Computed values

- Ru₂Ni₂Cu (space group I4/mmm): HSE06 theoretical E_gap 0.00 eV
- indium(I) tetraiodoindate(III) (InI₂) (space group Pnna), (001) surface plane, 5.5 Å thick: r²SCAN IP 6.28 eV
- Ti₂GaC (space group R3m): HSE06 C33 301.8 GPa, C44 104.4 GPa, Poisson's ratio (Voigt–Reuss–Hill average) 0.187
- HfVGa (space group P4/nmm), (100) surface, 9.2 Å film: r²SCAN work function 3.94 eV
- Fe₃CoNi₃ (space group R3m), (112̄0) surface plane, 4.9 Å thick: PBEsol theoretical E_gap 0.00 eV
- ZnVO₃ (space group Cmcm): BEEF-vdW theoretical E_gap 1.03 eV
- Na2BeS2 (space group C2/c), O substituting for S, 1 in 12: HSEsol theoretical maximum gap around the Fermi energy 4.128 eV, theoretical highest occupied to lowest unoccupied eigenvalue gap 4.128 eV
- Ni6InSn (space group P-6m2), neutral B interstitial, 24-atom cell: PBEsol average DOS within approximately ±0.4 eV of the Fermi level 0.740 states/eV per atom
- LuB₂C (space group Pbam), (100) surface plane, 13.3 Å thick: SG4 theoretical E_gap 0.00 eV
- silicon(IV) oxide (SiO₂) (space group Cmc2₁), F at the O position (F_O) (site 2 of 5), 1 in every 16 substituted: vdW-DF-C09 (remark: doubtful: it includes the strain energy of another functional's geometry) substitution energy E_sub 3.51 eV
- Mg₂ZrAgAuGa₂ (space group P2/m): LDA (remark: doubtful: it includes the strain energy of another functional's geometry) E_f -0.40 eV atom⁻¹
- Tl₂Pt₂O₇ pyrochlore, Cd at the Tl position (Cd_Tl), 1 in every 8 substituted: vdW-DF-C09 (remark: doubtful: it includes the strain energy of another functional's geometry) substitution energy E_sub -0.27 eV
- Ba₂Sr₃Ga₅Sn (space group P6̄m2): PBEsol (remark: doubtful) average DOS within approximately ±0.4 eV of the Fermi level 0.353 states/eV per atom
- Hf₃TiS₃Se₅ (space group Pm), 2D sheet, thickness 1 layer: HSE06+D3(BJ) (remark: doubtful: it includes the strain energy of another functional's geometry) E_f -1.43 eV atom⁻¹
- NbMoW12Al2 (space group C2/m): MS-B86bl average DOS within approximately ±0.4 eV of the Fermi level 0.593 states/eV per atom
- ScZrRuFe (space group F4̄3m), (110) surface plane, 11.1 Å thick: PBEsol work function 4.17 eV